tungsten (110) surface with an ordered (2×1) oxygen adlayer in three-fold hollows at half-monolayer coverage, inhibitor layer of aniline (bound by aniline → C6H6N* + ½ H2), supercell area of 1.70 nm² by rev-vdW-DF2//r2SCAN+rVV10 (remark: r2SCAN+rVV10 missed its lab check on layers' densities and losses) => saturation packing density, limited by available sites or by a loss of over 0.6 eV in energy gain relative to the first molecule 3.5 molecules per nm²
amorphous HfO₂ film surface with an areal OH density of 6.7/nm², reaction O-[C4H12NSi]* + Hf(OiPr)4 → O-Hf(OiPr)3* + [C4H12NSi]OiPr (Hf(OiPr)4 = tetraisopropoxohafnium) at a full inhibitor layer of bis(dimethylamino)dimethylsilane (bound by SiMe2(NMe2)2 + H* → SiC4H12N* + C2H7N; 1.7 per nm²), less one molecule per cell,, 10 Pa gas pressure, 1.19 nm² cell by transition-state theory on r2SCAN+rVV10 (remark: not checked against measurements; crowded by its periodic images; one patch of a glass that a learned potential made; with estimated vibrations) => log10(r_net / s⁻¹) per site at 150 °C, competing reactions neglected -5.4, log10(r_net / s⁻¹) per site at 250 °C, competing reactions neglected -4.2, log10(r_net / s⁻¹) per site at 350 °C, competing reactions neglected -4.6
α-cristobalite SiO2(101) with 4.9 Si-H per nm², reaction Ru(PhEt)(Et-chd) → RuC16H22(H)* (in which its Ru-C bond parts, with what it took from the surface in brackets; Ru(PhEt)(Et-chd) = (1-ethyl-1,4-cyclohexadiene)(ethylbenzene)ruthenium), 1.63 nm² cell, gas at 10 Pa by transition-state theory on HSE06-D3(BJ)//r2SCAN+rVV10 (remark: r2SCAN+rVV10 missed its lab check on sticking probabilities; a lower path may exist; with estimated vibrations) => log k (base 10, k in s⁻¹) for the surface reaction from the adsorbed state at 250 °C -3.1
bare TiN(100), reaction [C2H5S]* + Ru(tmm)(CO)3 → [C2H5S]Ru(tmm)(CO)2* + CO (Ru(tmm)(CO)3 = tricarbonyl(trimethylenemethane)ruthenium) at a full inhibitor layer of diethyl sulfide (bound by Et2S → C2H5S* + C2H5*; 2.2 per nm²), 1.78 nm² cell, gas at 10 Pa by transition-state theory on optB88-vdW//r2SCAN+rVV10 (remark: not checked against measurements; a higher saddle may lie on the way; an unconfirmed saddle; other bonds change too; with estimated vibrations) => log10 of the reverse rate constant in s⁻¹ at 250 °C 3.3